Computed values

Fe2Pt2PdNi3 (P4mm)
functional: r2SCAN+rVV10
DOS within ~0.4 eV of EF: 0.665 states/eV per atom
spin polarisation in the vicinity of the Fermi level: -53.72 %
highest spin magnetic moment among all atomic sites: 3.459 μB

B2 CoSi, cadmium substitutional on cobalt, site fraction 1/16
functional: r²SCAN
length of lattice vector a: 2.799 Å
average bond length at the dopant site (8 nearest neighbors): 2.570 Å
relative change in volume per atom: 3.901 %

InGa2P3 (C2/m)
functional: r²SCAN
remark: doubtful
average electron effective mass: 0.26 m_e

ScPt5 (P6/mmm)
functional: MACE-MPA-0 (machine-learned potential)
elastic stiffness coefficient c44: 45.62 GPa
frequency of the highest optical mode at Γ in the computed cell: 245.8 1/cm
Poisson's ratio νH in the Hill approximation: 0.361
longitudinal sound velocity vl (polycrystalline): 4.125 km s⁻¹
transverse elastic wave velocity in the polycrystal: 1.926 km s⁻¹
Debye temperature (elastic): 246.8 K

NbVO5 (Pnma), aluminum substitutional on vanadium, site fraction 1/4
functional: r²SCAN
remark: doubtful
cell spin magnetic moment: 2 μB

FeNi2 (Cmcm)
functional: EAM (force field)
bulk modulus B0: 254 GPa

TiSn3S5Se3 (P1), neutral selenium-site vacancy (site 1 of 3), pure-element reservoirs, 24-atom supercell
functional: HSE06+D3(BJ)
remark: doubtful: it includes the strain energy of another functional's geometry
E_f: 1.7 eV

Sr2Pd4As3(100) surface (I-4m2), 6.4-Å-thick slab
functional: r2SCAN+D3(BJ)-ATM
work function Φ: 3.8 eV

Sr4Hf3ZrO12 (P-1), arsenic substitutional on oxygen (site 6 of 6), site fraction 1/24
functional: vdW-DF2
cell spin magnetic moment: 1.002 μB
highest spin magnetic moment among all atomic sites: 0.331 μB

Sc4WRu5 (P4/mmm), (110) surface, 8.9 Å film
functional: HISS
work function Φ: 4.1 eV

Ti4GaAlN2 (P-6m2), neutral titanium-site vacancy (site 1 of 2), pure-element reservoirs, 32-atom supercell
functional: PBEsol
E_f: 3.8 eV

Y2CI2 (R-3m)
functional: mBEEF
theoretical largest energy gap near the Fermi level: 0.994 eV
theoretical energy separation between the highest filled and lowest empty states: 0.994 eV

GaAl4NAs4 (Cm), silicon substitutional on arsenic (site 1 of 4), site fraction 1/20
functional: HLE16
theoretical largest energy gap near the Fermi level: 0.672 eV
theoretical energy separation between the highest filled and lowest empty states: 0.000 eV

Zn2InAl3O8 (R-3m), neutral aluminum-on-zinc antisite, pure-element reservoirs, 28-atom supercell
functional: MS-B86bl
remark: doubtful: it includes the strain energy of another functional's geometry
E_f: -1.0 eV

AgZnVO4, (100) film, ~8 Å thick, outermost O replaced by S
functional: PBEsol
electron affinity χ: 4.9 eV

In2Ga4PAs5 (P3m1)
functional: r²SCAN
theoretical largest energy gap near the Fermi level: 0.411 eV
theoretical energy separation between the highest filled and lowest empty states: 0.411 eV

Cu2ZrTeS2 (C2/m)
functional: PET-OMAD-S (machine-learned potential)
bulk modulus B0: 51 GPa

HfTiN (P3m1), neutral titanium-on-hafnium antisite, 27-atom supercell
functional: r2SCAN+SOC
DOS within ~0.4 eV of EF: 0.705 states/eV per atom

Rb2HOCl(100) surface (P21/m), 12.5-Å-thick slab
functional: HSE06
electron affinity χ: 0.7 eV

CdInPS(11-20) surface (R3m), 8.3-Å-thick slab
functional: HSE06
valence band maximum below the vacuum level: 6.1 eV

Mg5AgSn4 (P4/mmm), (110) surface, 4.7 Å film
functional: PBEsol
surface energy: 0.6 J/m²

Al2Si2S5O (Cm)
functional: LDA
energy of mixing ΔE_mix (reference states: AlSiO3 and AlSiS3, both in space group P-31m): 61.77 meV atom⁻¹

SnSe, (110) film, ~8 Å thick, outermost Se replaced by Te
functional: PBEsol
average nearest-neighbor distance: 2.883 Å
distance between the outermost atomic planes: 6.815 Å
substituent–host NN distance in the slab: 2.974 Å

TlBr (P63/mmc), Hg substituting for Tl, 1 in 18
functional: r2SCAN+rVV10
cell spin magnetic moment: 1 μB
highest spin magnetic moment among all atomic sites: 0.428 μB